First-principles data

Crystal & Symmetry & Case & Theory & Remark & Ionization potential [eV] \\
\hline
BrPoRh & - & neutral Br-site vacancy in a sheet, 36-atom host supercell & DFT (PBEsol) & - & 4.30 \\
O4TiV (010) surface & Pmc2_1 & slab thickness = 8.7 Å & r2SCAN meta-GGA & - & 5.58 \\
AlCsH2 (100) surface & Cmcm & slab thickness = 14.8 Å & DFT (PBEsol) & - & 2.44 \\
SrLa2S2F4 & I4/mmm & (100) surface, 4.0 Å film & HISS & - & 6.55 \\
PtSSe & P-3m1 & two-dimensional crystal, 1L nanosheet & r2SCAN meta-GGA & doubtful & 6.64 \\
Al2BAs3 & Imm2 & (100) surface, 11.2 Å film & DFT (PBEsol) & - & 5.18 \\
As2AuCs3K2 (11-20) surface & R-3m & slab thickness = 11.9 Å & DFT (PBEsol) & - & 2.17 \\
scheelite-type CaMoO4 & I41/a & (101) surface, 14.2 Å film & HSE06 hybrid DFT & - & 7.27 \\
BaSbO2Cl & Cmcm & (100) surface, 11.6 Å film & r2SCAN meta-GGA & - & 4.96 \\
AlCuSSe (010) surface & Cc & slab thickness = 7.6 Å & HSE06 hybrid DFT & - & 6.27 \\
Se3TaTl (001) surface & Pnma & slab thickness = 22.1 Å & HSE06 hybrid DFT & - & 5.48 \\
Li2S3Te (010) surface & P2_1/c & slab thickness = 5.7 Å & HSE06 hybrid DFT & - & 5.48 \\
Ba4SSe3 (11-20) surface & R-3m & slab thickness = 6.9 Å & HISS & - & 4.23 \\
In3GaAl2N6 & C2 & (100) surface, 9.9 Å film & HSE06 hybrid DFT & - & 5.83 \\
PbCN2 (lead carbodiimide) & Pnma & two-dimensional crystal, number of layers: 2 & HSE12s & - & 5.05 \\
CuGeNO (010) surface & Pmc2_1 & slab thickness = 13.5 Å & SOGGA & - & 5.38 \\
BaRb2Se4Sn2 (010) surface & C2/m & slab thickness = 8.5 Å & r2SCAN meta-GGA & - & 3.95 \\
Cd3Mg2Se2Te3 (010) surface & Imm2 & slab thickness = 4.5 Å & DFT (PBEsol) & - & 5.63 \\
Al3AsInSb3 (010) surface & Cm & slab thickness = 8.7 Å & optPBE-vdW & - & 5.11 \\
BaHfSe3 (001) surface & Cmcm & slab thickness = 10.4 Å & WC & - & 4.74 \\
Cd5S2Te3 (100) surface & Imm2 & slab thickness = 8.8 Å & HISS & - & 6.37 \\
F6MoV (10-10) surface & R-3 & slab thickness = 4.5 Å & HSE06 hybrid DFT & - & 7.24 \\
ZnO2 (zinc dioxide) & Pa-3 & (001) slab, slab thickness = 9.8 Å & HSE12 & - & 6.45 \\
Fr4HfTe4 (110) surface & I-42m & slab thickness = 10.9 Å & DFT (PBEsol) & - & 4.01 \\